Simulation summary

Cu3Au2Zn3 (space group Pmmm) by r2SCAN -> ⟨V_Bader⟩(Cu) 12.1 Å^3, ⟨V_Bader⟩(Au) 19.3 Å^3, ⟨V_Bader⟩(Zn) 11.9 Å^3
La2NiOsO6 (space group R-3, No. 148) by r²SCAN+U -> nickel site moment 1.67 Bohr magnetons, osmium site moment -0.94 Bohr magnetons, oxygen site moment -0.04 Bohr magnetons
Mg3Ti3In2 (space group Pm, No. 6) by r2SCAN -> formation enthalpy -0.10 eV/atom
Y2AgZn5 (space group Cmcm, No. 63) by r2SCAN -> DOS at the Fermi level 0.49 per eV per atom
LaTe2 (space group Pma2, No. 28) by r²SCAN+rVV10 -> reflectivity at 450 nm 34 %, reflectivity at 550 nm 31 %, reflectivity at 633 nm 34 %, reflectivity at 650 nm 36 %
K3Ba2RuO6 (space group C2/m, No. 12) by r2SCAN -> mean Bader charge on potassium atoms 0.81 e, mean Bader charge on barium atoms 1.52 e, mean Bader charge on ruthenium atoms 2.04 e, mean Bader charge on oxygen atoms -1.25 e
PtB (space group R-3m, No. 166) by r2SCAN -> modulus of elasticity in shear 65.1 GPa, Young's modulus 177 GPa, Poisson ratio (ν) 0.36, crystal density 14.7 g/cc, incompressibility K 200 GPa, elastic anisotropy (universal index) 1.1; vs experiment: PtB (hexagonal, P63/mmc): density 17.25 g/cm³ (theoretical density)
C15H9ClO (space group P21) by r²SCAN+rVV10 -> formation enthalpy -0.03 eV/atom
Ba7Pt2Au2In (space group I4/mmm, No. 139) by r2SCAN -> absolute value of the spin moment μS at the In site (SOC included) 0.50 Bohr magnetons
ScMo2 (space group P63/mmc) by r2SCAN -> spectral width of the hyperbolic regime 0.00 eV, mean imaginary part of the interband dielectric function from 800 to 2500 nm 53
Ag2As3 (space group C2/m) by r2SCAN -> K0 61 GPa
CaLaIn (space group P3m1) by r2SCAN -> σ_abs/V for a small spherical nanoparticle in water at λ = 400–700 nm 23 μm²/μm³, σ_abs/V for a small spherical nanoparticle in water at λ = 700–1350 nm 5.4 μm²/μm³